formula; case; functional; remark; ¹⁷O quadrupolar coupling constant C_Q [MHz]; electric field gradient asymmetry parameter
amorphous InGaZnO4 with a low mass density of 5.24 g cm⁻³; "O atom (bonded to 1 Ga and 2 Zn; 3.06 Å from the defect) at an O vacancy (charge +2; the missing O was bonded to 1 Ga and 3 Zn; nearest metals Zn at 1.8 Å, Ga at 2.0 Å, Zn at 2.8 Å, Zn at 2.8 Å and In at 3.5 Å)"; DFT (r2SCAN); "such values missed their lab check; a learned potential made the glass; includes a lasting rearrangement of the glass"; 4.81; 0.63